MnFeCo2Ni8 (Fmm2) by DFT (PBEsol) → volume 10.6 Å³/atom
Mo5 Si1 (Cmmm, orthorhombic) by vdW-DF3-opt1 → N(E) within ~0.4 eV of E$_F$ 0.795 states/eV per atom
Ga1 Mo1 Ni1 (I4mm, tetragonal) by r²SCAN+rVV10 → volume 13.1 Å³/atom
In3 Os1 Sc2 (P4/mmm, tetragonal) by SevenNet-0 (machine-learned potential) (remark: doubtful: the cell is unstable against strain in DFT) → Voigt–Reuss–Hill shear modulus 11.11 GPa, VRH-averaged elastic modulus E 31.47 GPa, C11 97.19 GPa, C12 46.77 GPa, C13 52.82 GPa, C33 69.17 GPa